Simulation summary

Compound	Symmetry	System	Theory	Remark	Conduction band minimum below the vacuum level [eV]
Gd5Y11O24	P1	(01-1) surface, ending in O over GdO, O and Y2O, from the bulk band edges	HSE06	-	0.38
Y2NiAlO6	P21/c	(001) surface, ending in half a plane of O over NiAl, from the bulk band edges	HSE06	-	4.67
hexagonal K6CoS4	No. 186	(10-10) surface, K termination above 2 K, from the bulk band edges	HSE06	-	0.23
Ag2InGaTe2Se2	C2	(11-1) surface, ending in Ag over Se, from the bulk band edges	HSE06	-	4.47
orthorhombic AlVO4 (aluminium vanadate)	No. 20	(100) surface, Al termination above 2 O, from the bulk band edges	HSE06	-	4.23
monoclinic Ba5SiO4Br6 (barium bromosilicate)	No. 15	(001) surface, half a layer of Br termination above Ba, from the bulk band edges	r2SCAN+rVV10	-	0.67
orthorhombic CuBSeS	No. 24	(110) surface, Se termination above CuB, from the bulk band edges	r2SCAN	-	3.29
CaAgF3	Pnma	(010) surface, ending in half a plane of AgF over F, from the bulk band edges	HSE06	-	3.57
Sr6Mg7H26	C2/m	(001) surface, ending in 2 H over 2 Mg, from the bulk band edges	HSE06	-	1.85
orthorhombic La3BiSe6	No. 36	(010) surface, 3 Se termination above Bi, from the bulk band edges	r2SCAN+rVV10	-	4.59
monoclinic MgCr3O9	No. 9	(11-2) surface, half a layer of O termination above MgO and CrO, from the bulk band edges	HSE06	-	5.00
triclinic KPr(SO4)2	No. 2	(011) surface, K termination above O, from the bulk band edges	HSE06	4f levels left out	-0.18